Simulation summary

compound; space group; system; theory; result; observed
titanium(IV) oxide; #62; (001) facet, 4.5 Å thick film; PBE; calculated energy band gap 2.25 eV; bulk TiO2 (anatase, I41/amd): band gap 3.2 eV (bulk value)
tantalum tungsten oxide TaWO₄; #65; (010) facet, 10.7 Å thick film; PBE; "nearest-neighbor distance averaged over all atoms 1.985 Å; slab thickness between the outermost nuclei 10.06 Å; separation of the closest pair of atoms 1.884 Å"; -
Sc3TiN4; Pm-3m; In substituting for Ti, 1 in 4; MACE-MPA-0 (machine-learned potential); substitutional energy 3.81 eV; -
magnesium zinc oxide MgZnO₂; #47; Au incorporated on the Mg sublattice (site 1 of 2), 1 of 12 replaced; PBEsol; substitutional energy 7.54 eV; -